Simulation summary

Crystal; System; Method; Work function Φ [eV]
IrNiO4; (001)-oriented slab, slab thickness of about 10 Å, indexed in the ordered cell, O atoms nearest the surface replaced with N; DFT-PBEsol; 5.87